gas-phase reaction Hf(N(CH3)2)4 + cyclo[CH2SiH2CH2SiH2] → Hf(CH2SiH2CH2SiH2N(CH3)2)(N(CH3)2)3, second reactant: a molecular model of a carbosilane ring of two Si; surface modeled: a low-k organosilicate by PBE0-D3(BJ)//ωB97X-D3(BJ) (remark: not checked against measurements; the new group bends back onto the metal, which a surface may not allow) → enthalpy change from reactants to products at 298 K -76.0 kJ/mol
gas-phase reaction Al(N(CH3)2)Cl2 → AlCl2 + N(CH3)2 by rev-vdW-DF2//PBE0-D3(BJ) (remark: not checked against measurements) → molar enthalpy of reaction at 298 K 361.1 kJ/mol
gas-phase reaction Ir(C5Me5)(C2H4)2 + H2 → IrH(C2H4)2 + C5Me5H by ωB97M(2)//PBE0-D3(BJ) (remark: not checked against measurements) → reaction enthalpy change, ΔH_rxn (298 K) 245.1 kJ/mol
gas-phase reaction AlH(CH3)F → Al(CH2)F + H2 by PBE0-D3(BJ) (remark: not checked against measurements) → molar enthalpy of reaction at 298 K 312.2 kJ/mol, entropy of reaction at 298 K and 1 bar 118 J/(mol K)
formation of RhH(SiH3)Cl3 from RhCl3 and SiH4 by gas-phase oxidative addition by ωB97M-V//ωB97X-D3(BJ) (remark: this method missed its lab check on transition metals' reaction enthalpies; a ground state's spin is unsure; a species has a lower, rearranged form; the bond is only partly broken in the product) → enthalpy change from reactants to products at 298 K -74.8 kJ/mol, reaction free energy ΔG at 100 °C and 1 bar -21.8 kJ/mol, reaction free energy ΔG at 200 °C and 1 bar -7.8 kJ/mol, reaction free energy ΔG at 300 °C and 1 bar 6.0 kJ/mol, reaction free energy ΔG at 400 °C and 1 bar 19.5 kJ/mol
gas-phase reaction Ni(tmeda)Cl2 + SiH2Cl2 → NiH(tmeda)Cl + SiHCl3, tmeda: tetramethylethylenediamine by r2SCAN-D4//ωB97X-D3(BJ) (remark: not checked against measurements; a ground state's spin is unsure) → enthalpy change from reactants to products at 298 K 71.0 kJ/mol
gas-phase reaction GaH2(NH2) → GaH + NH3 by ωB97M(2)//PBE0-D3(BJ) (remark: not checked against measurements) → reaction enthalpy change, ΔH_rxn (298 K) 116.8 kJ/mol
the gas-phase reaction Al(C2H5)F2 → AlHF2 + C2H4 by PBE0-D3(BJ) (remark: the same calculation in ωB97M-V missed its lab check) → molar enthalpy of reaction at 298 K 141.1 kJ/mol, entropy of reaction at 298 K and 1 bar 138 J/(mol K)
gas-phase silylation reaction Al(CH3)2Cl + Si2H6 → Al(SiH3)(CH3)2 + SiH3Cl by CCSD(T)//ωB97X-D3(BJ) (remark: not checked against measurements) → enthalpy change from reactants to products at 298 K 83.6 kJ/mol
the gas-phase reaction AlH2(dmap) → AlH(CH3N(CH2)CH2CH(CH3)O) + H2, dmap: 1-dimethylamino-2-propoxide by r2SCAN+rVV10//PBE0-D3(BJ) (remark: the same calculation in ωB97M-V missed its lab check) → molar enthalpy of reaction at 298 K 115.3 kJ/mol
gas-phase reaction Nb(NMe2)5 → NbH(NMe2)4 + MeN=CH2 by CCSD(T)//PBE0-D3(BJ) (remark: not checked against measurements) → reaction enthalpy change, ΔH_rxn (298 K) 158.1 kJ/mol
gas-phase reaction AsMe3 + HF → AsMe2F + CH4 by CCSD(T)//PBE0-D3(BJ) → reaction enthalpy change, ΔH_rxn (298 K) -44.9 kJ/mol
gas-phase reaction NbCl4 → NbCl3 + Cl by r2SCAN+rVV10//PBE0-D3(BJ) (remark: not checked against measurements) → molar enthalpy of reaction at 298 K 417.0 kJ/mol
the gas-phase reaction CH3C(CH2)NH2 → CH3CCH + NH3 by optB88-vdW//PBE0-D3(BJ) (remark: not checked against measurements) → molar enthalpy of reaction at 298 K 137.8 kJ/mol
gas-phase reaction AlH2(NEtMe) → AlH3 + MeN=CHMe by PBE0-D3(BJ) (remark: not checked against measurements) → reaction enthalpy change, ΔH_rxn (298 K) 176.8 kJ/mol, entropy of reaction at 298 K and 1 bar 147 J/(mol K)
the gas-phase reaction CH3CH(CH3)NCHCHO → CH3CHNCHCHO + CH3 by ωB97M(2)//PBE0-D3(BJ) → molar enthalpy of reaction at 298 K 302.8 kJ/mol
gas-phase reaction GeF4 + NH3 → GeF3(NH2) + HF by CCSD(T)//PBE0-D3(BJ) (remark: not checked against measurements) → reaction enthalpy change, ΔH_rxn (298 K) 15.2 kJ/mol
gas-phase reaction AlHCl2 → AlCl2 + H by ωB97M(2)//PBE0-D3(BJ) (remark: not checked against measurements) → molar enthalpy of reaction at 298 K 351.6 kJ/mol
gas-phase reaction Zr(N(CH3)2)4 → Zr(CH3NCH2)(N(CH3)2)2 + HN(CH3)2 by r2SCAN+rVV10//PBE0-D3(BJ) (remark: not checked against measurements) → molar enthalpy of reaction at 298 K 231.6 kJ/mol
gas-phase ligand exchange Ta((CH3)3CN)(N(CH3)2)3 + Si2H6 → TaH((CH3)3CN)(N(CH3)2)2 + CH3N(CH3)SiH2SiH3 by ωB97M-V//ωB97X-D3(BJ) (remark: not checked against measurements) → enthalpy change from reactants to products at 298 K 47.8 kJ/mol, reaction free energy ΔG at 100 °C and 1 bar 28.5 kJ/mol, reaction free energy ΔG at 200 °C and 1 bar 23.5 kJ/mol, reaction free energy ΔG at 300 °C and 1 bar 18.4 kJ/mol, reaction free energy ΔG at 400 °C and 1 bar 13.4 kJ/mol
gas-phase reaction MoO(OtBu)4 → MoO(OH)(OtBu)3 + Me2C=CH2 by ωB97M(2)//PBE0-D3(BJ) (remark: not checked against measurements) → reaction enthalpy change, ΔH_rxn (298 K) 64.2 kJ/mol
gas-phase reaction Si(CH3)2(N(CH3)2)2 + cyclo[OSiH2OSiH2OSiH2] → Si(CH3)2(N(CH3)2)(OSiH2OSiH2OSiH2N(CH3)2), second reactant: a molecular model of a siloxane ring of three Si; surface modeled: silica by r2SCAN-D4//ωB97X-D3(BJ) (remark: not checked against measurements) → enthalpy change from reactants to products at 298 K -53.6 kJ/mol
gas-phase reaction HCl + Si(OH)3(Si(OH)3) → SiH(OH)3 + SiCl(OH)3, second reactant: a molecular model of an oxygen vacancy, which is an Si-Si bond; surface modeled: silica by CCSD(T)//ωB97X-D3(BJ) (remark: not checked against measurements) → enthalpy change from reactants to products at 298 K -122.1 kJ/mol
gas-phase protolysis Al(N(CH3)2)3 + HCOOH → Al(N(CH3)2)2(HCOO) + HN(CH3)2 by PBE0-D3(BJ)//ωB97X-D3(BJ) → enthalpy change from reactants to products at 298 K -104.9 kJ/mol
the gas-phase reaction WCp2H2 + HF → WCpH2F + CpH by PBE0-D3(BJ) (remark: not checked against measurements) → reaction enthalpy change, ΔH_rxn (298 K) 127.8 kJ/mol, entropy of reaction at 298 K and 1 bar 57 J/(mol K)
the gas-phase oxidative addition Ir(C2H4)Cp + CH3CH2I → Ir(C2H4)(C2H5)CpI by ωB97M-V//ωB97X-D3(BJ) (remark: this method missed its lab check on transition metals' reaction enthalpies) → enthalpy change from reactants to products at 298 K -203.3 kJ/mol, reaction free energy ΔG at 100 °C and 1 bar -130.8 kJ/mol, reaction free energy ΔG at 200 °C and 1 bar -111.2 kJ/mol, reaction free energy ΔG at 300 °C and 1 bar -91.7 kJ/mol, reaction free energy ΔG at 400 °C and 1 bar -72.3 kJ/mol
gas-phase reaction SiH3(GeH3) → SiH2 + GeH4 by PBE0-D3(BJ) → reaction enthalpy change, ΔH_rxn (298 K) 257.5 kJ/mol, entropy of reaction at 298 K and 1 bar 133 J/(mol K)
gas-phase reaction Al(N(CH3)2)2(hfac) → Al(CH3NCH2)(hfac) + HN(CH3)2, hfac: hexafluoroacetylacetonate by ωB97M(2)//PBE0-D3(BJ) (remark: not checked against measurements) → molar enthalpy of reaction at 298 K 298.0 kJ/mol
gas-phase reaction Al(CH3CH(CH3)O)(CH3)2 → Al(CH3CH(CH3)O)(CH3) + CH3 by CCSD(T)//PBE0-D3(BJ) (remark: not checked against measurements) → molar enthalpy of reaction at 298 K 344.6 kJ/mol
the gas-phase reaction Zr(N(CH3)2)4 → ZrH(N(CH3)2)3 + CH3NCH2 by RPBE//PBE0-D3(BJ) (remark: not checked against measurements) → molar enthalpy of reaction at 298 K 146.9 kJ/mol
gas-phase reaction Zn(Me-amd)2 + H2O → Zn(OH)(Me-amd) + HMe-amd, Me-amd: N,N'-dimethylacetamidinato by r2SCAN-D4//PBE0-D3(BJ) (remark: not checked against measurements) → reaction enthalpy change, ΔH_rxn (298 K) 37.4 kJ/mol
gas-phase reaction Zn(CH3)2 + HCl → Zn(CH3)Cl + CH4 by r2SCAN-D4//ωB97X-D3(BJ) → enthalpy change from reactants to products at 298 K -160.7 kJ/mol